Simulation summary

| Compound | Space group | System | Functional | Remark | Substitutional energy [eV] |
|---|---|---|---|---|---|
| LaAu3As2 | P-1, no. 2 | Lu_La, on 1 of 4 sublattice sites | HSE06 | doubtful: it includes the strain energy of another functional's geometry | 1.32 |
| Ba2SrIn2As4 | P-1 | Sb substituting for As (3-fold site), 1 in 16 | PET-MAD-S 1.6 (machine-learned potential) | - | 0.33 |
| Ag4TeO4S | P2_13, no. 198 | As_S, on 1 of 4 sublattice sites | r2SCAN | - | 1.83 |
| CaCuO2 | P4/mmm, no. 123 | F_O, on 1 of 16 sublattice sites | r2SCAN | - | -1.37 |
| α-N3Rb | - | K-for-Rb substitution, sublattice concentration 1/8 | PBEsol | - | 0.02 |
| Ti5RuAlC3 | R3m, no. 160 | Si_C (site 3 of 3), on 1 of 12 sublattice sites | r2SCAN | - | 3.83 |
| Fe13Ge3 | Pm-3m, no. 221 | Au_Fe (site 2 of 4), on 1 of 26 sublattice sites | SevenNet-0 (machine-learned potential) | - | 0.87 |
| ZnAlPS | R3m, no. 160 | Ga_Zn, on 1 of 16 sublattice sites | LDA | doubtful | 1.43 |